Computed values

crystal; case; functional; result
transition state for gas-phase ligand exchange between TiI4 and Ga(CH3)3 to give Ti(CH3)I3 and Ga(CH3)2I; step 1 of the 2-step singlet mechanism; ωB97X-D3(BJ); "Ti-I distance (bond that the reaction breaks) 2.56 Å; Ti-I Mayer bond order (bond that the reaction breaks) 1.10; Ga-C distance (bond that the reaction breaks) 2.01 Å; Ga-C Mayer bond order (bond that the reaction breaks) 0.91; Ti-C distance (bond that the reaction forms) 2.97 Å; Ti-C Mayer bond order (bond that the reaction forms) 0.16"
gas-phase protolysis TiCpCl3 + HI → TiCl3I + CpH; -; ωB97X-D3(BJ); "Ti-I distance (new bond in the first product) 2.50 Å; Ti-I Mayer bond order (new bond in the first product) 1.30; Hirshfeld charge on the Ti in the first product 0.36 e; H-C distance (new bond in the second product) 1.11 Å; H-C Mayer bond order (new bond in the second product) 0.92"